Computed values

ordered PtS0.5Te1.5 (C2/m), freestanding sheet, 2 layers by r²SCAN-L -> valence band maximum below the vacuum level 4.62 eV
ordered GaAs0.4Sb0.6(100) (I-4m2), 4.2 Å film by r²SCAN+rVV10 -> valence band maximum below the vacuum level 4.90 eV
MnS2, freestanding sheet by MS-B86bl -> valence band maximum below the vacuum level 5.79 eV
KRhSe2(10-10) (P-3m1), 9.9 Å film by HISS+SOC -> valence band maximum below the vacuum level 4.90 eV
SrAu2SiSe4(010) (I222), 19.3 Å film by vdW-DF2 -> valence band maximum below the vacuum level 5.73 eV
SiS2(010) (Pna2_1), 11.6 Å film by r2SCAN meta-GGA -> valence band maximum below the vacuum level 6.95 eV
VSe2H, neutral Se monovacancy in a sheet, 48-atom cell by TASK -> valence band maximum below the vacuum level 5.33 eV
BeZnS2(010) (Pmn2_1), 7.2 Å film by WC -> valence band maximum below the vacuum level 6.00 eV
Mg6SSe5 (C2/m), (010) surface, 17.2 Å film by HSE06 hybrid DFT -> valence band maximum below the vacuum level 5.49 eV
BaCdBiF(100) (P4/nmm), 6.9 Å film by r2SCAN meta-GGA -> valence band maximum below the vacuum level 3.01 eV
ordered K0.6Na0.4I(100) (Immm), 9.5 Å film by DFT (PBEsol) -> valence band maximum below the vacuum level 5.46 eV
CuCd2GaS4 (Cm), (010) surface, 7.8 Å film by r2SCAN meta-GGA -> valence band maximum below the vacuum level 5.23 eV
NaLiBe2As2(11-20) (P-3m1), 9.5 Å film by sX-LDA -> valence band maximum below the vacuum level 4.91 eV
In4Se3S (P2/m), sheet, 2 layers by DFT-LDA -> valence band maximum below the vacuum level 5.92 eV
Ga4NP2Sb (P3m1), (11-20) surface, 5.7 Å film by SOGGA -> valence band maximum below the vacuum level 4.98 eV
ordered In0.75Ga0.25P(100) (I-42m), 14.4 Å film by r²SCAN+D3(BJ)-ATM -> valence band maximum below the vacuum level 5.56 eV
BaHfWN4(110) (P2_1/m), 7.9 Å film by HSE12 -> valence band maximum below the vacuum level 4.52 eV
ordered Mg0.2Cd0.8Se(100) (I-4), 14.4 Å film by DFT-LDA -> valence band maximum below the vacuum level 5.72 eV
CsLiTlBi(11-20) (R3m), 9.8 Å film by HSE12 -> valence band maximum below the vacuum level 3.35 eV
SrAu2SnS4(100) (I222), 9.7 Å film by r2SCAN meta-GGA -> valence band maximum below the vacuum level 5.78 eV
Hg2ZnSTe2(100) (I-4m2), 8.7 Å film by r2SCAN meta-GGA -> valence band maximum below the vacuum level 5.25 eV
KBaBi(11-20) (P6_3/mmc), 12.1 Å film by HSE06 hybrid DFT -> valence band maximum below the vacuum level 2.70 eV
TlGaSe2(100) (I4/mcm), 15.9 Å film by DFT-LDA -> valence band maximum below the vacuum level 5.95 eV
InAlBP3(11-20) (P3m1), 3.7 Å film by DFT (PBEsol) -> valence band maximum below the vacuum level 5.59 eV